DFT results

[PBEsol] ReCr2O6 (space group P42/mnm), (100) surface, 9.0 Å film: computed E_gap = 0.0 eV
[PBEsol+DMFT] W2MoVO8 (space group Cmm2): computed E_gap = 0.0 eV
[HISS] CdHgZnS3 (space group P21): computed E_gap = 2.3 eV
[AM05] intermetallic V₅Sn (space group Cmmm, No. 65): computed E_gap = 0.0 eV
[r²SCAN] TaW₃Mo₄Ru₄Pt₄ (space group Immm, No. 71): computed E_gap = 0.0 eV
[r2SCAN+SOC] intermetallic SrMgHfPt₂ (space group I4̄m2, No. 119), (100) face, d_slab = 8.7 Å: computed E_gap = 0.0 eV
[r²SCAN] Ag7In3 (space group C2/m), (100) surface, 14.6 Å film: computed E_gap = 0.0 eV
[PBEsol] FeGa2Al6, (10-10) film, about 12 Å thick (on the ordered crystal's own axes): computed E_gap = 0.0 eV
[HSE06] Pb₂OF₂ (space group P4₂/nmc, No. 137), (100) face, d_slab = 8.2 Å: computed E_gap = 4.6 eV
[PBEsol+DMFT] intermetallic TiHfZr₇ (space group P6̄m2, No. 187): computed E_gap = 0.0 eV
[r²SCAN] SrAu₂SnS₄ (strontium gold tin sulfide) (space group I222, No. 23), (010) face, d_slab = 11.4 Å: computed E_gap = 1.7 eV
[HSE06] intermetallic HfTa₂Nb₂ (space group R3̄m, No. 166), (0001) face, d_slab = 9.5 Å: computed E_gap = 0.0 eV